Simulation summary

At the r²SCAN+rVV10 level, Sb2SeBr [R-3m] shows a density of 5.35 g/cm³, an energy above competing phases of 53 meV/atom and a cohesive energy of 2.76 eV/atom.
At the PBE level, Ge₃LaMn [Pm-3m] shows a volume of 20.9 Å³/atom.
According to r2SCAN, Ca₂Co₂Si [C2/c] (no spin) has a formation energy of -0.07 eV/atom.
According to r²SCAN+rVV10, I₃SbSe₂Sn₂ [Cmcm] has a net magnetic moment of 0.00 μB/atom.